{"formula": "bixbyite In2O3", "sg": "Ia-3", "case": "Ru on In's site, on the In site with 6 O neighbours at a mean 2.18 Å, net spin 3 μB at charge +2 and 2 μB at charge +1", "xc": "r2SCAN + one-dimensional multiphonon theory with HSE06 coupling", "remark": "the host also self-traps holes; the repulsion is overstated; such values missed their lab check badly, and real capture can be far faster", "direct non-radiative multiphonon capture cross-section for holes at 300 K, defect initially in charge state +1 [cm²]": 9.6e-22}
{"formula": "rutile GeO2", "case": "Os on the Ge site, total magnetization (μB): 0 for q = +2, 1 for q = +1", "xc": "DD-r2SCAN + one-dimensional multiphonon theory with HSE06 coupling", "remark": "a lower electronic state was found; other routes probably dominate; such values missed their lab check badly, and real capture can be far faster", "direct non-radiative multiphonon capture cross-section for holes at 300 K, defect initially in charge state +1 [cm²]": 2.5e-23}